Relaxed structures from a DFT study of an ordered monolayer of the thiol C4H10S (R-SH → RS* + ½ H2, R = butyl) on bare Cu(110)

They can include metastable forms, forms that only their symmetry keeps from distorting, and reference structures, such as a clean host or a free molecule. Many lattices were held, and may come from another functional. Learned potentials proposed many of the starting structures, and made any amorphous part.

A slab (4 C, 12 Cu, 9 H and 1 S atoms), relaxed in rev-vdW-DF2 with the first 4 atoms held:
26
Lattice="-2.5175 3.5603 0 -2.5175 -3.5603 0 0 0 30" pbc="T T F"
Cu -1.259 -1.78 1
Cu -1.259 1.78 1
Cu -2.518 0 2.259
Cu 0 0 2.259
Cu -3.774 -1.779 3.543
Cu -1.264 -1.78 3.554
Cu -2.521 0.026 4.847
Cu -2.522 3.536 4.853
Cu -3.728 -1.776 6.097
Cu -1.317 -1.78 6.126
Cu -2.535 0.103 7.399
Cu -2.541 3.458 7.418
S -2.261 1.767 8.944
H -2.1 -1.743 9.577
C -3.678 1.64 10.126
H -3.684 0.59 10.463
H -1.102 0.078 10.943
C -1.02 -0.964 11.303
H -2.532 2.493 11.749
H -3.077 -1.147 11.923
C -2.075 -1.239 12.378
H -1.989 -2.29 12.708
H -2.075 0.743 13.299
C -1.967 -0.315 13.59
H -0.989 -0.424 14.087
H -2.747 -0.54 14.335

A slab (4 C, 12 Cu, 9 H and 1 S atoms), relaxed in rev-vdW-DF2 with the first 4 atoms held:
26
Lattice="-2.5175 3.5603 0 -2.5175 -3.5603 0 0 0 30" pbc="T T F"
Cu -1.259 -1.78 1
Cu -1.259 1.78 1
Cu -2.518 0 2.259
Cu 0 0 2.259
Cu -3.772 -1.779 3.542
Cu -1.262 -1.78 3.555
Cu -2.517 0.025 4.846
Cu -2.519 3.537 4.853
Cu -3.724 -1.776 6.094
Cu -1.309 -1.781 6.129
Cu -2.528 0.096 7.398
Cu -2.535 3.466 7.418
S -2.257 1.768 8.934
H -2.088 -1.773 9.618
C -3.65 1.631 10.146
H -3.627 0.584 10.492
H -1.086 0.076 10.949
C -0.976 -0.963 11.312
H -2.471 2.515 11.725
H -3.009 -1.172 12.004
C -1.989 -1.25 12.423
H -1.878 -2.298 12.751
H -1.983 0.734 13.34
C -1.851 -0.321 13.628
H -0.853 -0.417 14.089
H -2.6 -0.556 14.402

A slab (4 C, 12 Cu, 9 H and 1 S atoms), relaxed in rev-vdW-DF2 with the first 4 atoms held:
26
Lattice="-2.5175 3.5603 0 -2.5175 -3.5603 0 0 0 30" pbc="T T F"
Cu -1.259 -1.78 1
Cu -1.259 1.78 1
Cu -2.518 0 2.259
Cu 0 0 2.259
Cu -1.26 -1.782 3.546
Cu -1.26 1.782 3.558
Cu -2.514 -0.002 4.853
Cu -0.007 -0.001 4.856
Cu -3.779 -1.767 6.132
Cu -3.779 1.751 6.103
Cu -5.019 0.016 7.416
Cu -2.539 0.015 7.407
S -1.272 -0.514 9.171
H -3.591 -1.775 9.944
C -1.308 0.828 10.433
H -2.346 0.88 10.8
H -4.343 0.519 11.167
C -2.856 -3.04 11.567
H -0.525 -0.499 11.952
H -2.741 -1.021 12.334
C -2.969 -2.032 12.714
H -1.501 1.568 13.059
H -3.525 1.125 13.588
C -2.063 -2.364 13.9
H -4.856 0.229 14.352
H -2.13 -1.592 14.684

A slab (8 C, 30 Cu, 18 H and 2 S atoms), relaxed in rev-vdW-DF2 with the first 10 atoms held:
58
Lattice="-7.5525 7.1206 0 -2.5175 -3.5603 0 0 0 30" pbc="T T F"
Cu -3.776 -1.78 1
Cu -1.259 -1.78 1
Cu -6.294 1.78 1
Cu -3.776 1.78 1
Cu -6.294 5.34 1
Cu -5.035 0 2.259
Cu -2.518 0 2.259
Cu 0 0 2.259
Cu -7.553 3.56 2.259
Cu -5.035 3.56 2.259
Cu -1.261 -1.778 3.549
Cu -6.295 1.779 3.549
Cu -3.779 -1.769 3.555
Cu -3.773 1.778 3.558
Cu -6.292 5.326 3.552
Cu -2.517 -3.56 4.809
Cu -7.556 3.549 4.837
Cu -5.032 0 4.856
Cu -2.52 0.008 4.859
Cu -5.032 3.554 4.858
Cu -3.777 -1.793 6.107
Cu -1.259 -1.777 6.137
Cu -6.285 1.754 6.123
Cu -6.3 5.34 6.101
Cu -3.777 1.799 6.15
Cu -2.517 -3.557 7.299
Cu -5.032 0.004 7.42
Cu -2.473 0.009 7.437
Cu -7.586 3.546 7.366
Cu -5.022 3.599 7.432
S -3.758 -0.487 9.206
S -6.363 3.407 9.223
H -6.821 5.794 9.326
H -4.004 1.861 9.799
C -6.707 4.998 10.085
H -8.813 4.598 10.32
C -3.91 0.93 10.376
H -6.026 0.725 10.719
H -5.811 5.245 10.678
H -0.912 -0.144 10.943
H -2.959 0.973 10.931
C -7.951 4.881 10.955
C -5.094 0.735 11.315
C -0.722 -0.937 11.691
H -7.813 4.063 11.687
H -5.023 -0.25 11.81
H -5.224 2.817 11.868
H -2.821 -1.394 12.068
H -7.391 6.51 12.269
C -5.167 1.838 12.374
C -1.924 -1.075 12.625
H -7.31 1.694 12.777
H -4.226 1.845 12.955
H -2.157 -0.121 13.127
C -6.353 1.68 13.326
H -1.731 -1.827 13.408
H -6.302 0.726 13.876
H -6.381 2.495 14.067

A slab (8 C, 30 Cu, 18 H and 2 S atoms), relaxed in rev-vdW-DF2 with the first 10 atoms held:
58
Lattice="-7.5525 7.1206 0 -2.5175 -3.5603 0 0 0 30" pbc="T T F"
Cu -3.776 -1.78 1
Cu -1.259 -1.78 1
Cu -6.294 1.78 1
Cu -3.776 1.78 1
Cu -6.294 5.34 1
Cu -5.035 0 2.259
Cu -2.518 0 2.259
Cu 0 0 2.259
Cu -7.553 3.56 2.259
Cu -5.035 3.56 2.259
Cu -1.258 -1.778 3.515
Cu -6.288 5.341 3.549
Cu -3.784 -1.777 3.553
Cu -6.288 1.772 3.562
Cu -3.782 1.788 3.572
Cu -2.514 -3.551 4.835
Cu -2.539 -0.002 4.828
Cu -7.536 3.568 4.822
Cu -5.048 0.005 4.88
Cu -5.022 3.554 4.881
Cu -1.254 -1.758 5.981
Cu -3.808 -1.82 6.15
Cu -6.268 5.376 6.127
Cu -3.77 1.738 6.177
Cu -6.304 1.834 6.156
Cu -2.519 -0.098 7.386
Cu -5.027 -0.017 7.425
Cu -5.061 3.571 7.436
Cu -7.559 3.654 7.375
Cu -0.017 -0.012 7.484
S -8.81 5.162 8.703
S -6.299 0.321 9.25
H -3.324 1.513 9.597
C -3.556 2.36 10.266
H -8.395 2.692 10.255
H -6.93 3.636 10.538
C -8.746 4.808 10.532
H -4.528 2.141 10.738
H -4.025 -0.777 10.797
H -2.243 -2.37 10.863
C -7.986 3.53 10.853
H -8.279 5.689 11.005
C -4.983 -0.988 11.309
H -1.982 0.492 11.672
H -5.22 -0.088 11.905
H -5.106 4.622 12.106
C -2.311 1.375 12.253
C -8.065 3.186 12.346
H -6.205 2.059 12.488
H -9.127 3.056 12.633
H -3.301 1.11 12.665
C -7.279 1.924 12.702
H -7.691 4.039 12.943
H -2.853 -1.657 13.043
C -3.86 -1.922 13.407
H -7.382 1.67 13.769
H -4.215 -1.084 14.031
H -1.243 0.755 14.059

A slab (8 C, 30 Cu, 18 H and 2 S atoms), relaxed in rev-vdW-DF2 with the first 10 atoms held:
58
Lattice="-7.5525 7.1206 0 -2.5175 -3.5603 0 0 0 30" pbc="T T F"
Cu -3.776 -1.78 1
Cu -1.259 -1.78 1
Cu -6.294 1.78 1
Cu -3.776 1.78 1
Cu -6.294 5.34 1
Cu -5.035 0 2.259
Cu -2.518 0 2.259
Cu 0 0 2.259
Cu -7.553 3.56 2.259
Cu -5.035 3.56 2.259
Cu -3.776 -1.793 3.543
Cu -3.776 1.777 3.547
Cu -6.299 1.795 3.553
Cu -8.809 5.333 3.563
Cu -6.294 5.343 3.558
Cu -5.041 -0.006 4.812
Cu -2.523 -0.038 4.84
Cu -5.036 3.574 4.838
Cu -2.514 -3.555 4.851
Cu -7.544 3.571 4.883
Cu -3.832 -1.835 6.062
Cu -3.782 1.747 6.144
Cu -6.285 1.776 6.097
Cu -8.762 5.356 6.154
Cu -6.306 5.402 6.168
Cu -5.051 -0.038 7.3
Cu -5.007 3.588 7.345
Cu -2.5 -3.449 7.447
Cu -2.559 -0.089 7.411
Cu -7.525 3.513 7.471
S -2.962 -1.75 8.936
H -5.958 1.157 9.251
S -6.141 3.583 9.275
H -8.211 5.555 9.709
H -4.468 1.945 9.846
C -5.569 1.946 9.923
C -1.637 -1.548 10.216
H -1.794 -0.535 10.623
H -9.083 3.521 10.88
H -5.593 -0.437 11.278
C -9.259 4.522 11.315
H -7.114 1.577 11.378
C -6.014 1.687 11.354
H -2.722 -2.609 11.755
C -5.347 0.428 11.922
H -4.247 0.545 11.861
H -5.763 2.557 11.989
H -7.216 4.785 11.955
C -8.224 4.803 12.41
H -8.373 5.83 12.789
H -8.126 2.783 13.236
C -5.755 0.142 13.367
H -4.33 3.587 13.457
C -8.286 3.818 13.577
H -5.287 -0.782 13.744
H -5.454 0.968 14.034
H -9.267 3.856 14.08
H -7.515 4.048 14.33

A slab (4 C, 18 Cu, 9 H and 1 S atoms), relaxed in rev-vdW-DF2 with the first 6 atoms held:
32
Lattice="-5.035 3.5603 0 -2.5175 -3.5603 0 0 0 30" pbc="T T F"
Cu -3.776 -1.78 1
Cu -1.259 -1.78 1
Cu -3.776 1.78 1
Cu -5.035 0 2.259
Cu -2.518 0 2.259
Cu 0 0 2.259
Cu -1.258 -1.776 3.55
Cu -3.775 -1.785 3.562
Cu -3.778 1.78 3.553
Cu -2.513 -3.55 4.847
Cu -5.034 -0.006 4.83
Cu -2.528 -0.004 4.842
Cu -3.825 -1.827 6.126
Cu -6.253 1.815 6.082
Cu -3.778 1.784 6.188
Cu -5.049 0.02 7.319
Cu -2.5 -3.495 7.444
Cu -2.569 -0.104 7.41
S -2.375 -1.776 8.954
H -2.217 1.393 9.367
H -4.346 0.282 9.89
C -3.9 -1.83 10.005
C -4.244 -0.504 10.668
H -3.71 -2.618 10.755
H -3.852 2.71 10.75
H -3.418 -0.185 11.33
C -5.555 -0.6 11.456
H -5.994 1.533 11.516
H -5.492 -1.444 12.168
C -5.906 0.681 12.211
H -6.866 0.576 12.742
H -5.135 0.93 12.959

A slab (4 C, 18 Cu, 9 H and 1 S atoms), relaxed in rev-vdW-DF2 with the first 6 atoms held:
32
Lattice="-5.035 3.5603 0 -2.5175 -3.5603 0 0 0 30" pbc="T T F"
Cu -3.776 -1.78 1
Cu -1.259 -1.78 1
Cu -3.776 1.78 1
Cu -5.035 0 2.259
Cu -2.518 0 2.259
Cu 0 0 2.259
Cu -6.292 1.779 3.532
Cu -3.774 -1.784 3.564
Cu -3.78 1.784 3.56
Cu -2.512 -3.552 4.846
Cu -5.031 -0.009 4.844
Cu -2.523 0.001 4.834
Cu -6.261 1.805 6.024
Cu -3.821 -1.796 6.146
Cu -3.762 1.761 6.196
Cu -2.51 -3.521 7.415
Cu -2.545 -0.086 7.427
Cu -5.042 0.022 7.396
S -1.697 -1.809 8.754
H -3.705 -1.932 10.099
C -2.636 -1.927 10.362
H -4.955 3.058 10.535
H -5.154 0.452 10.757
H -2.414 -0.999 10.917
C -2.241 -3.169 11.154
C -5.824 0.378 11.634
H -3.09 1.775 11.839
H -2.916 -3.235 12.031
H -5.637 1.278 12.245
C -5.473 -0.871 12.441
H -4.425 -0.843 12.782
H -6.112 -0.964 13.335

A slab (4 C, 18 Cu, 9 H and 1 S atoms), relaxed in rev-vdW-DF2 with the first 6 atoms held:
32
Lattice="-5.035 3.5603 0 -2.5175 -3.5603 0 0 0 30" pbc="T T F"
Cu -3.776 -1.78 1
Cu -1.259 -1.78 1
Cu -3.776 1.78 1
Cu -5.035 0 2.259
Cu -2.518 0 2.259
Cu 0 0 2.259
Cu -1.262 -1.781 3.539
Cu -3.773 -1.783 3.556
Cu -3.779 1.785 3.564
Cu -5.03 0 4.838
Cu -2.52 0.008 4.84
Cu -5.04 3.551 4.847
Cu -1.294 -1.81 6.043
Cu -3.734 1.802 6.14
Cu -3.788 -1.763 6.189
Cu -2.506 -0.021 7.368
Cu -5.001 0.086 7.431
Cu -5.045 3.517 7.422
S -5.714 1.797 8.804
H -3.628 1.946 10.033
C -4.682 1.907 10.352
H -2.411 -3.088 10.561
H -2.17 -0.589 10.883
H -4.85 0.965 10.902
C -5.072 3.127 11.18
C -1.465 -0.462 11.725
H -4.278 -1.865 11.868
H -6.875 -0.355 12.025
H -1.59 -1.351 12.37
C -1.83 0.799 12.508
H -2.86 0.743 12.898
H -3.673 -2.61 13.367
